Simulation summary

crystal, space group, system, theory, work function φ [eV]
InMgCa₃, "Cmcm, No. 63", "(010)-oriented surface, outermost layer 2 Ca, subsurface MgIn", r²SCAN, 2.74
IrMnZr, "Imma, No. 74", "(011)-oriented surface, outermost layer Mn₂Ir, subsurface Zr", r²SCAN, 4.46
CuCr2O4, I41/amd, "(001) surface, ending in Cu over Cr2O4", r²SCAN, 4.42
Ni₄Sr₃Ge₄, "Immm, No. 71", "(010)-oriented surface, outermost layer Ni4Sr3Ge4, subsurface Ni4Sr3Ge4", r²SCAN, 3.62
CoFeB, "Fmmm, No. 69", "(001)-oriented surface, outermost layer 2 Fe, subsurface Co", r²SCAN, 4.48
Mn₂Ge, "P6₃/mmc, No. 194", "(0001)-oriented surface, outermost layer a half layer of Mn, subsurface MnGe and Mn", r²SCAN, 3.79
ZrHf₂N, "Cmmm, No. 65", "(010)-oriented surface, outermost layer Hf, subsurface ZrN", r²SCAN, 3.52
Pt₂Ba, "Fd3̄m, No. 227", "(110)-oriented surface, outermost layer a half layer of Pt, subsurface BaPt", r²SCAN, 3.31
scandium digermanide, "Cmcm, No. 63", "(001)-oriented surface, outermost layer a half layer of ScGe₂, subsurface ScGe₂", r²SCAN, 4.41
Zn₄Ca₂Sr, "Immm, No. 71", "(011)-oriented surface, outermost layer Zn, subsurface Sr", r²SCAN, 3.18
MnHfSb₂, "P3̄m1, No. 164", "(0001)-oriented surface, outermost layer a half layer of Mn, subsurface Sb", r²SCAN, 3.61
Ga₃Nb₂Hf₃, "P6₃/mcm, No. 193", "(0001)-oriented surface, outermost layer a half layer of Nb, subsurface Hf₃Ga₃", r²SCAN, 3.64
SnAgHo, "P6₃mc, No. 186", "(101̄0)-oriented surface, outermost layer a half layer of Ho, subsurface AgSn", r²SCAN, 2.70
VNbMnSe₄, "Cm, No. 8", "(201̄)-oriented surface, outermost layer Se, subsurface Se and V", r²SCAN, 4.99
ZrTi2Ga4, I4/mmm, "(110) surface, ending in Ga over 2 Ti", r²SCAN, 4.53
PtMn₃, "I4/mmm, No. 139", "(101)-oriented surface, outermost layer a half layer of Mn, subsurface Mn and Pt", r²SCAN, 3.61
Pd5B2, C2/c, "(100) surface, ending in Pd over B", r²SCAN, 4.14
Al₂Au₂Sr, "P4/nmm, No. 129", "(100)-oriented surface, outermost layer Al2Au2Sr, subsurface Al2Au2Sr", r²SCAN, 3.79
Heusler InPd₂Lu, -, "(100)-oriented surface, outermost layer LuIn, subsurface 2 Pd", r²SCAN, 3.54
InBi₄S₇, "Cm, No. 8", "(001)-oriented surface, outermost layer S, subsurface Bi", r2SCAN+rVV10, 4.01
PtLaSi₂, "Cmcm, No. 63", "(001)-oriented surface, outermost layer PtLaSi2, subsurface PtLaSi2", r²SCAN, 3.82
rock-salt LaSb, Fm-3m, "(100) surface, ending in LaSb over LaSb", r2SCAN+rVV10, 3.92
CsNi2F6, Fd-3m, "(100) surface, ending in F over 2 Ni", r²SCAN, 5.17
Sc5Rh, C2/m, "(20-1) surface, ending in Sc over Sc and Sc", r²SCAN, 3.14